First-principles data

Tb2W2Si2C (C2/m)
functional: DFT (r2SCAN)
average volume per atom: 18 A^3/atom

PdAsSe (P213)
functional: DFT (r2SCAN)
net magnetic moment μ: 0.0 μ_B/atom

BeGa5Te6 (Cm)
functional: DFT (r2SCAN)
enthalpy of formation: -0.4 eV per atom

47% GaAs-alloyed InAs:Be (N_Be = 10^17.3 cm⁻³, T_growth = 500 °C, anion share = 0.7)
functional: our DFT code (r²SCAN)
remark: an upper limit
decimal logarithm of the compensation charge density in cm⁻³: 12

CuXeI (P4/nmm), (103) surface
functional: r²SCAN+D4
surface energy: 0.1 J m-2

Cl–Si(O)(O)–O–Si(NH)–H dimers at +1% strain
functional: VASP (PBE, half hole)
core-level shift (CLS) of O 1s: -0.30 eV
Si(2p) core-electron binding energy shift at the right atom: 1.28 eV

ordered Cd0.25Zn0.75Se (P-43m)
functional: DFT (r2SCAN)
modulus of rigidity (G): 25 GPa
E-modulus: 65 GPa

RbYZnTe3 (Pnma)
functional: r²SCAN+rVV10
mass density: 4.94 g/cm3
energy relative to competing phases: 29 meV/atom
cohesion energy: 3.65 eV per atom

Mg2GeSe4 (I-4), (100) surface
functional: HSE06, with the vacuum from r²SCAN+rVV10
ionisation energy (IE) of the most stable crystal face calculated with HSE06: 7.78 eV
HSE06 electron affinity: 5.17 eV

P solute in (001)-oriented Si (+3% strain) in contact with Al at Δμ = −1 eV
functional: our DFT code (r²SCAN)
excess surface free energy per unit area: 1.41 J m-2
chemical potential for surface clearing: -0.350 eV
distance to the nearest phase transition: 0.65 eV
E_seg: -1.35 eV

GaAs:Be (N_Be = 10^18 cm⁻³, T_growth = 1000 °C, anion share = 0.7)
functional: VASP (PBEsol with hybrid band edges)
log10 hole carrier concentration (cm-3): 17.95
decimal logarithm of the compensation charge density in cm⁻³: 16.43
log10 of the solid solubility limit in atoms/cm³: 20.65
supersaturation (μ − μ_sat): -1.28 eV

AgCuO2 (C2/m), (100) face
functional: DFT (r2SCAN)
surface energy: 0.3 J m-2

BaOs2Si2 (I4/mmm)
functional: DFT (PBE)
mass density: 9.29 g/cm3
energy relative to competing phases: -61 meV/atom
cohesion energy: 5.95 eV per atom
N(E_F): 0.46 per eV per atom

W2ReSi6 (Immm), (310) surface
functional: RPBE
E_ad of C using RPBE: 1.68 eV
E_ad of O using RPBE: -0.69 eV
carbon adsorption energy minus oxygen adsorption energy calculated with the RPBE functional: 2.37 eV

KPaIr2 (Fm-3m), (111) face
functional: DFT (r2SCAN)
remark: perhaps lowered by a distortion
surface energy: 0.3 J m-2

K2CaF4 (Pbam)
functional: r²SCAN+rVV10
enthalpy of formation: -3.5 eV per atom

ThNi2Sn2 (P4/nmm), (112) face
functional: DFT (r2SCAN)
remark: on (112), nearest to Ni
E_FS(CH4 dissociation, adjacent fragments, r²SCAN): -0.58 eV

BaNiAs (P21/c)
functional: DFT (r2SCAN)
enthalpy of formation: -0.9 eV per atom

Si3O5Br2 (I-4)
functional: hybrid DFT (HSE06)
theoretical electronic band gap: 6.4 eV

silicon grown at 1200 °C with gallium and phosphorus doping concentrations of 10^20 and 10^19.3 cm⁻³
functional: VASP (PBEsol with hybrid band edges)
log10 hole carrier concentration (cm-3): 19.90
log10 of the solid solubility limit in atoms/cm³: 20.10
supersaturation (μ − μ_sat): -0.0665 eV

YPt2Si (Pnma)
functional: DFT (r2SCAN)
enthalpy of formation: -1.2 eV per atom

F|Si3|H at +1.5% strain with 15×10¹² holes per cm²
functional: VASP (PBE, rigid bands)
electric-field-induced band gap shift: 30 meV

ZrNbSe4 (P2/m)
functional: optB86b-vdW
average volume per atom: 23 A^3/atom

Ag on BeTe-capped GaAs(110) (cap thickness: 3 atomic layers)
functional: our DFT code (LDA)
n-type barrier height φ_Bn: 1.01 eV
decimal logarithm of the density of states at the middle of the band gap: 13.38 per eV and cm²
work of separation (WoS): 1.32 J m-2

lanthanum oxytelluride (La2O2Te) (P-3m1)
functional: DFT (r2SCAN)
theoretical electronic band gap: 1.5 eV

potassium metazirconate (K2ZrO3) (P63/mcm)
functional: DFT (r2SCAN)
mass density: 3.93 g/cm3
cohesion energy: 5.35 eV per atom
measured: K2ZrO3 (Pnma): density 3.3 g/cm³ (single crystal, X-ray density, X-ray diffraction)

silica ferrierite with 0 Ge and copper sited at framework boron
functional: our DFT code (rVV10)
N2 binding energy (BE): 85.2 kJ mol⁻¹
CO2 binding energy (BE): 48.8 kJ mol⁻¹
mass density: 1.95 g/cm3
diameter of the largest free sphere (D_f): 3.5 Å

Cs5Mo4O13(OH)3 (P1)
functional: DFT (r2SCAN)
mass density: 3.66 g/cm3
cohesion energy: 4.80 eV per atom

Ba6SrO2(O2)5 (Cm)
functional: DFT (r2SCAN)
average volume per atom: 17 A^3/atom

Ac2CoRu3B4 (C2)
functional: DFT (r2SCAN)
enthalpy of formation: -0.5 eV per atom

SnS:Na (N_Na = 10^19.83 cm⁻³, T_growth = 700 °C, anion share = 1)
functional: HSE (33% exact exchange) defect energies in mass action
log10 hole carrier concentration (cm-3): 19.94
decimal logarithm of the compensation charge density in cm⁻³: 16.36
log10 of the solid solubility limit in atoms/cm³: 20.22
supersaturation (μ − μ_sat): -0.151 eV

Ge, doped with 10^20.3 cm⁻³ Ga, grown at 450 °C
functional: VASP (PBEsol with hybrid band edges)
log10 hole carrier concentration (cm-3): 20.30
log10 of the solid solubility limit in atoms/cm³: 20.19